According to r2SCAN+rVV10, Na2Si4O9 (P21/c) has a total magnetic moment per atom of 0.00 μ_B/atom.

At the r2SCAN level, rhombohedral Cu3Be8Zn (R3m, #160) shows a mean atomic volume of 9.1 A^3/atom.

According to PBEsol, tetragonal HfTiIr2Pt4 (I4/mmm, #139) has a bulk modulus K of 282 GPa.

At the r2SCAN level, triclinic La8RuTa7O31N (P1, #1) shows a total magnetic moment per atom of 0.00 μ_B/atom.

According to r2SCAN, monoclinic KC3ON4H (C2/c, #15) has a decomposition energy ΔEd (compound minus competing phases) of 39 meV/atom.

According to r2SCAN+rVV10, Ruddlesden-Popper Ba2PbO4 (I4/mmm) has an enthalpy of formation of -2.28 eV per atom.

According to r2SCAN, BaGd6Sc7O13F (R3) has a mass per unit volume of 5.32 g/cc, a decomposition energy ΔEd (compound minus competing phases) of 169 meV/atom and an energy of cohesion of 6.30 eV per atom.

According to r2SCAN, tetragonal ordered Hg0.2Zn0.8Te (I-4, #82) has an elastic shear modulus of 23 GPa and an E of 58 GPa.

According to r2SCAN, the (001) surface of HfSn3O8 (P2/m) has a specific surface energy of 1.47 J/m2.

At the r2SCAN level, Sr2GeAs4 (I-42d) shows an enthalpy of formation of -0.76 eV per atom.

According to r2SCAN+rVV10, cristobalite-like germanium diselenide (I-42d, #122) has a bulk modulus K of 23 GPa.

According to r2SCAN+rVV10, tetragonal TeO2 (tellurium dioxide) (P41212, #92) has an enthalpy of formation of -0.95 eV per atom. As measured, TeO2 (tellurite, Pbca) has a formation enthalpy of -77.1 kcal/mol, or -1.11 eV/atom.

According to r2SCAN, the (2-1-12) surface of B4O3N2 (P31m) (remark: may be polar) has a specific surface energy of 1.55 J/m2.

At the r2SCAN+rVV10 level, rhombohedral CsY6Ni4Bi5Te2 (R-3m, #166) shows a mean atomic volume of 26.9 A^3/atom.

According to r2SCAN+rVV10, orthorhombic ordered AlSb0.5As0.5(0 1 0) surface (Pmn21, #31) has a specific surface energy of 0.80 J/m2.

According to HSE06, Ca2HfO4 (Pbam) has a calculated minimum direct energy gap of 5.48 eV, a mass per unit volume of 5.82 g/cc and a decomposition energy ΔEd (compound minus competing phases) of 0 meV/atom.

According to rev-vdW-DF2, orthorhombic ordered W0.5Mo0.5S2 (Pmma, #51) has a mass per unit volume of 6.28 g/cc and a decomposition energy ΔEd (compound minus competing phases) of -2 meV/atom.

According to r2SCAN+D4, tetragonal Ta5SeS (I4mm, #107) has an elastic shear modulus of 51 GPa and an E of 128 GPa.

At the r2SCAN level, Ti3N2 (Fddd) shows an elastic shear modulus of 108 GPa and an E of 278 GPa.

According to r2SCAN, trigonal AlZrTe2 (P-3m1, #164) has a mean atomic volume of 27.0 A^3/atom.

According to r2SCAN+U+rVV10, rhombohedral Ni6V2W2O17 (R32, #155) has an elastic shear modulus of 41 GPa and an E of 107 GPa.

At the HSE06 level, monoclinic AgCuZnSiTe4 (Pc, #7) shows a calculated minimum direct energy gap of 1.74 eV, a calculated electronic band gap Eg with SOC included of 1.52 eV, a mass per unit volume of 5.65 g/cc and a decomposition energy ΔEd (compound minus competing phases) of -12 meV/atom.

According to r2SCAN+rVV10, cubic SrZn4Se5 (P213, #198) has a mean atomic volume of 23.7 A^3/atom.

At the r2SCAN level, SbO(PO4) (C2/c) shows a mass per unit volume of 4.43 g/cc, a decomposition energy ΔEd (compound minus competing phases) of -105 meV/atom and an energy of cohesion of 4.82 eV per atom.